{"formula": "H-terminated Si(110) (one H per surface Si atom)", "case": "etch step Cl2(g) → Cl (held as an anion, near the surface but with no covalent bond to it) + Cl (on the site's neighbour Si), with the surface's Si-Si parted, and Si-H formed (the first reaction of Cl2 near the Si-Si chain bond of (*Si)(*SiH)2SiH), A_cell = 1.25 nm²", "xc": "r2SCAN+rVV10", "zero-point energy term ΔZPE in the reaction barrier from the adsorbed state [eV]": -0.05, "ZPE correction to E_TS (referenced to the separated reactants) [eV]": -0.04, "zero-point contribution to the adsorption energy of the reactant [eV]": 0.01}
{"formula": "Ni(CH3CH(CH3)NCHCHNC(CH3)CH3) adsorbed on Ni/Si-terminated NiSi(010) (axes b < a < c)", "xc": "rev-vdW-DF2", "maximum C–N bond distance in the adsorbate [Å]": 1.50, "d_Ni–N of the adsorbed species [Å]": 2.02}
{"formula": "N vacancy near the Si3N4/polar-GaN interfaces", "case": "5.1 Å from the Ga-face GaN (0001) interface (interface 1) into the amorphous Si3N4", "xc": "HISS", "remark": "one site in one model; includes a wider rearrangement of the stack; its rebonding leaves an atom further out short of a bond; the same calculation in HSE06 missed its lab check", "E_t − E_v (+3/+1), GaN [eV]": 1.20}
{"formula": "fluorite CaF2", "case": "substitutional Y impurity at the Ca site, net magnetization 0 μB (q = +1), 1 μB (q = 0)", "xc": "r2SCAN meta-GGA", "remark": "one charge is never the lowest (negative U)", "generalized coordinate change ΔQ, charge states +1/0 [amu^½ Å]": 2.49, "max. atomic displacement, +1/0 [Å]": 0.17}